Task: estimate the DD-r2SCAN result for Ge_Al in zinc-blende aluminum arsenide (μ_tot(q = +1) = 0 μB, μ_tot(q = 0) = 1 μB).
Answer: ε(0/+) − E_v 1.94 eV and E_c − ε(0/+) 0.41 eV

Task: estimate the r2SCAN+rVV10 result for the ligand transfer O* + SO2Cl2 → O-SO2Cl* + Cl*, which hands Cl to a top Sc atom (originally bonded to 5 O) on bare bixbyite Sc2O3(111) surface (simulation cell with a 1.67 nm² cross-section parallel to the surface) (remark: the ligand ends on another atom).
Answer: ΔE_ZPE for the reaction, from isolated reactants to product 0.05 eV

Task: estimate the ωB97X-D3(BJ) result for gaseous Se(NH2)(NEt2)⁻ (doublet, anion of: amido(diethylamido)selenium) (remark: the ion is at best metastable).
Answer: ZPE correction 4.406 eV

Q: What does PBE0-D3(BJ)/SMD//B3LYP-D4 give for Si-Si scission by OH⁻(aq) (Si model cluster: Si(SiH3)(OH)2-SiH3) (1 further explicit water, etchant at 1 mol/L, associative path) (remark: this method missed its lab check; the change with temperature is unreliable; with so few waters the barrier may be far off)?
A: The base-10 logarithm of the per-bond Eyring rate in s⁻¹ at 80 °C and an etchant concentration of 1 mol L⁻¹ is 5.8.